Computed values

methylated amorphous SiO2 with 2.8 × 10¹⁴ Si-CH3/cm² and 1.4 × 10¹⁴ OH/cm² (SiOCH model), reaction OH* + HCOOH → O2CH* + H2O, in-plane cell area 1.45 nm², pressure of the gas 10 Pa by transition-state theory on r²SCAN+rVV10 (remark: not checked against measurements; one patch of a glass that a learned potential made; the slab may have a lower form) -> Arrhenius activation energy for desorption of the gaseous product at 250 °C 0.27 eV, log10 of the prefactor of desorption of the gaseous product in s⁻¹ at 250 °C 14.9, log10 of the desorption rate constant of the gaseous product in s⁻¹ at 250 °C 12.2
non-crystalline Si3N4 with 4.3 surface NH2 and 4.3 surface NH per square nanometer, reaction N-H* + AlMe3 → N-AlMe2* + CH4 (AlMe3 = trimethylaluminium), in-plane cell area 1.16 nm², pressure of the gas 10 Pa by transition-state theory on r²SCAN+rVV10 (remark: not checked against measurements; its edge-sharing tetrahedra may be unusually reactive; one patch of a glass that a learned potential made; the slab has a lower form) -> Arrhenius activation energy for desorption of the gaseous product at 250 °C 0.08 eV, log10 of the prefactor of desorption of the gaseous product in s⁻¹ at 250 °C 13.5, log10 of the desorption rate constant of the gaseous product in s⁻¹ at 250 °C 12.7